First-principles data

InGaZnO4 [P2/m], vacancy of O next to a vacancy of Zn, Ga and Zn ordered in rows, charge 0, on the O site with 2 Ga at 1.88 to 2.15 Å and 2 Zn at 1.97 Å, atom: O with 2 Ga at 1.83 Å and 1 Zn at 2.14 Å, 2.1 Å from the defect; HSE06 ΔSCF on r2SCAN geometries (remark: such values missed their lab check); oxygen 1s core-electron binding energy minus its value at the same site in the defect-free lattice -0.92 eV; O 1s core-level shift with respect to the site-averaged pristine bulk value -0.65 eV
amorphous SiO2 with 4.1 OH per nm², O atom (in C3H7AlO; bonded to C and Al; accepting an H bond from O) of the adsorbed product of the step O-H* + O-AlMe(OiPr)* → (O)2Al(OiPr)* + CH4 (earlier: AlMe2(OiPr) monomer binds at O-H and loses Me as CH4), coverage 0.69 per nm²; HSE06 ΔSCF on r2SCAN+rVV10 geometries (remark: not checked against measurements; one small patch, and a learned potential made the glass; the surface is metastable, as it has a lower form; the product may have lower forms); BE(O 1s) − BE(O 1s of O bonded to C and Al in AlMe2(OiPr) gas) 0.73 eV
SiO2 film on the Si(001) substrate in model 3, O atom (bonded to 2 Si at 1.65 to 1.66 Å with an angle of 156°; 1.9 Å from the defect's centre; at the interface) at a Si vacancy (charge 0; 0.6 Å into the Si from the interface) in a stack; r2SCAN ΔSCF on HSE06 geometries (remark: atoms' shifts narrowly missed their lab check; one small model of the interface; includes a wider rearrangement of the stack; atoms move off their sites); O 1s binding energy shift relative to the average inside the defect-free amorphous SiO2 -1.06 eV
a-InGaO (In:Ga = 3:1), O atom (neighbours Ga at 1.87 Å (which has 4 O), Ga at 2.05 Å (5 O), In at 2.10 Å (5 O)), defect-free, quenched sample 2; HSE06 ΔSCF on r2SCAN geometries (remark: not checked against measurements; a learned potential made the glass); O 1s chemical shift in binding energy, referenced to the average of all O sites in the defect-free film 0.20 eV